orthorhombic K₂PtAs₂ [Cmcm]
functional: r2SCAN + spin-orbit coupling
remark: The undoped crystal's own electrons and holes change the coefficient by 10 μV/K or more up to 10¹⁸ per cm³ at 300 K, up to 10²⁰ at 600 K and up to 10²⁰ at 900 K, and the second set's often at heavier doping and lower temperature too. Those values, of which some even have their sign reversed, hang on the gap, and on giving electrons and holes the same relaxation time. r2SCAN usually makes a gap too narrow
intrinsic thermopower at 300 K: 110 uV/K